Calculated properties

r²SCAN run on Sr2Au6Ga3 in #167, point defect Cd_{Ga}, 1 of 12 replaced finished: DOS within ~0.4 eV of E_F = 0.325 states/eV per atom
r²SCAN run on TaW3S5Te3 in Pm, P substituting for S (site 2 of 5), 1 in 10 finished: DOS within ~0.4 eV of E_F = 0.353 states/eV per atom
PBEsol run on Ba2Se3 (001) surface in #2, 19.5 Å thick finished: ionisation energy = 3.94 eV
PBEsol run on UIrSi3 in #107, point defect Si_{Ir} (q = 0), 25-atom supercell, elemental reference states finished: formation energy E_f = 3.17 eV
r2SCAN+rVV10 run on MnPdO4 in P21/c, Pt substituting for Pd, 1 in 6 finished: total spin magnetic moment of the cell = 0.000 Bohr magnetons, max. atomic spin moment m_s = 2.519 Bohr magnetons
PET-OMAD-S (machine-learned potential) run on Ag2Al in #129 finished: V/N = 16.3 Å^3/atom
r2SCAN+rVV10 run on Ba3SiCl2 in #71, point defect V_{Cl} (q = 0), 30-atom simulation cell (remark: doubtful: the moment doesn't fit the electron count, so bands are partly filled on this k-mesh) finished: total spin magnetic moment of the cell = 1.108 Bohr magnetons, max. atomic spin moment m_s = 0.031 Bohr magnetons
r²SCAN run on Sr4AuGa (110) surface in #123, 8.2 Å thick (remark: doubtful) finished: DOS within ~0.2 eV of E_F = 1.058 states/eV per atom
LDA run on ScZr3In3 in P63/m finished: calculated energy band gap = 0.00 eV
MACE-MPA-0 (machine-learned potential) run on Al8N4P2SbAs in Pm (remark: doubtful: the cell and its end members may not have kept one structure) finished: mixing energy relative to Al4N2PAs and Al4N2PSb in the R3m structure = 5.681 meV atom⁻¹
r2SCAN+rVV10 run on CoTeI in #59, two-dimensional structure, 3 monolayers finished: mean distance to the closest neighbouring atom = 2.549 Å, geometric thickness (center to center of the outermost atoms) = 22.50 Å, mean layer spacing = 8.323 Å
PBEsol run on Sr2Zn3Ga4Ge in #115, point defect Ge_{Ga} (q = 0) (site 3 of 3), 30-atom simulation cell finished: DOS within ~0.4 eV of E_F = 0.316 states/eV per atom
LDA run on ordered Ba0.5Sr0.5 in #194, point defect Sr_{Ba} (q = 0), in the barium-rich limit, using a cell of 36 atoms (remark: doubtful: it includes the strain energy of another functional's geometry) finished: formation energy E_f = -0.46 eV
r²SCAN run on InYZn in #189 finished: V/N = 22.2 Å^3/atom
BLYP run on Pb3Hf2SnO9 in P3m1, S substituting for O (site 2 of 3), 1 in 18 (remark: doubtful: it includes the strain energy of another functional's geometry) finished: energy of substitution = 3.25 eV
LDA run on Ti2CuH2 (100) surface in #139, 9.3 Å thick finished: DOS within ~0.2 eV of E_F = 0.736 states/eV per atom
HSE06 run on SrAg4In8 in #12, point defect Ag_{In} (q = 0) (10-fold site), 26-atom supercell, elemental reference states (remark: doubtful: it includes the strain energy of another functional's geometry) finished: formation energy E_f = -0.37 eV
r2SCAN+rVV10 run on CaFe2Ni3 in P6/mmm, neutral Fe vacancy, 36-atom cell, from the pure elements finished: formation energy E_f = 1.30 eV
HSE06 run on TiCoNiCu in #216, point defect Pt_{Ni}, 1 of 8 replaced finished: energy of substitution = -1.05 eV
HSE06 run on Mg6Y2Zr in P6/mmm finished: DOS within ~0.4 eV of E_F = 0.679 states/eV per atom
r2SCAN+SOC run on Y4SiAs2Se in #119, point defect Bi_{Se}, 1 of 8 replaced finished: DOS within ~0.4 eV of E_F = 0.214 states/eV per atom
HSE12 run on TbScGe, (001) film, about 8 Å thick, with Y for the outermost Tb finished: DOS within ~0.2 eV of E_F = 0.803 states/eV per atom
PBEsol run on ordered Sn0.4Ge0.6 in #12 finished: DOS within ~0.4 eV of E_F = 0.127 states/eV per atom
r2SCAN+D3(BJ) run on TiPt2S3Se3 in #8, point defect V_{S} (q = 0) (site 1 of 3), 27-atom simulation cell finished: mean outward relaxation of the nearest neighbours around the defect = 0.027 Å, maximum displacement of a host atom from its unrelaxed position = 0.124 Å